Computed values

Q: What does r2SCAN meta-GGA give for a Cd substitutional on Nb in B-niobia [C2/c]?
A: The nearest-neighbour Cd–O distance, charge state -3 is 2.13 Å and the magnitude of the Cd displacement from its lattice site for defect charge -3 is 0.07 Å.

Task: estimate the LAK on r2SCAN geometries result for an In atom (bonded to 5 O; 3.97 Å from the defect) at interstitial H (charge +1; as a hydroxyl; nearest metals Ga at 2.4 Å, Ga at 2.5 Å, Ga at 2.6 Å, In at 2.8 Å and Zn at 2.8 Å) in amorphous In-Ga-Zn oxide (In:Ga:Zn = 2:3:1) (remark: such values missed their lab check, which had only other elements; a learned potential made the glass).
Answer: ¹¹⁵In C_Q -267 MHz

Q: What does r2SCAN+rVV10 give for polar orthorhombic (Pca21) Hf0.5Zr0.5O2 with Tb on 18.8% of the cation sites and compensating vacancies on 4.69% of the O sites (stress-free, one quasi-random Hf13Zr13Tb6O61 cell, lowest unconstrained path found for polarization reversal in 32 formula units) (remark: the polar phase is strongly distorted; a more distorted form of the stress-free polar phase is lower; 4f levels left out)?
A: The cell volume per cation at the saddle point is 34.64 Å3 and the theoretical electronic band gap (at the transition state) is 3.5 eV.

Q: What does r2SCAN meta-GGA give for Y interstitial in a-WSi₂ (initial guess: largest voids, structure relaxed, mean across sites) (remark: this method missed its lab check; a learned potential made the glass; other atoms move most in some hops; single hops understate the barrier to diffusion)?
A: The lowest single-hop migration barrier is 1.75 eV and the E_sol at the saddle point of the easiest hop, referenced to bulk Y is 0.60 eV.

Task: estimate the LDA on rescaled PBEsol geometries result for the (3 3 -2) surface of moly disilicide (MoSi₂) (C11b-type, unreconstructed (110) vicinal, second most stable edge termination (PBEsol, chemical potentials at midpoint), lowest-coordinated atom Si (CN = 5), stoichiometric step) (remark: not checked against measurements).
Answer: surface energy 2.7 J/m²

Q: What does harmonic transition-state theory on r2SCAN+rVV10//rev-vdW-DF2 give for NH₂NH* → NH₂* + NH* on Ni(111) (remark: the same calculation in rev-vdW-DF2 missed its lab check on barriers)?
A: The log₁₀ of the forward rate constant kf (s⁻¹) at 200 °C is 6.1, the log₁₀ of the forward rate constant kf (s⁻¹) at 300 °C is 7.4, the log₁₀ of the forward rate constant kf (s⁻¹) at 400 °C is 8.4 and the common logarithm of the rate constant of the back reaction in s⁻¹ per site, at 300 °C and unit coverages is -4.7.

Task: estimate the rev-vdW-DF2//r2SCAN+rVV10 result for the reaction HBr(g) → Br(surface) + 1/2 H2(g) on initially unpassivated aluminum (100) surface with bromine adsorbed to an areal density of 0.8 atoms/nm² (1.27 nm² surface cell) (remark: r2SCAN+rVV10 missed its lab check).
Answer: average ΔE of reaction over the coverage range from zero to the present coverage -1.31 eV

Task: estimate the DFT (PBEsol) result for the band of the up-and-down vibration of H bonded to three Mo (mixed with the in-plane vibration of H bonded to three Mo; one mode per cell) at the reacting site after the step NH2* → NH* + H* (earlier: NH2 is adsorbed alone) on bare Mo(110) (1.1 nm² cell) (remark: not checked against measurements; the product may have lower forms).
Answer: absolute IR intensity A per cell (E-field perpendicular to the surface) 0.7 km/mol